Q: What does r²SCAN give for Hf₅N₂ in C2/c?
A: The formation energy from the elements is -1.16 eV atom⁻¹.

Q: What does r2SCAN+rVV10 give for Ge₃SbTe₆ in P2₁/m?
A: The formation energy from the elements is 0.02 eV atom⁻¹.

Q: What does r2SCAN+U give for Li2ZnSiO4 in Pmn21?
A: The formation energy from the elements is -2.57 eV atom⁻¹.

Task: estimate the r2SCAN+rVV10 result for SiAsS in P-1.
Answer: formation energy from the elements -0.36 eV atom⁻¹

Q: What does r2SCAN+rVV10 give for V₅S₈ in C2/m?
A: The formation energy from the elements is -1.22 eV atom⁻¹.

Q: What does r²SCAN give for Y₄Au₃Ge in Pmm2?
A: The formation energy from the elements is -0.95 eV atom⁻¹.

Task: estimate the r²SCAN result for K2Zn6O7 in P42/mnm.
Answer: formation energy from the elements -1.60 eV atom⁻¹

Q: What does GGA-PBEsol give for YAu2Si2 in I4/mmm?
A: The formation energy from the elements is -0.65 eV atom⁻¹.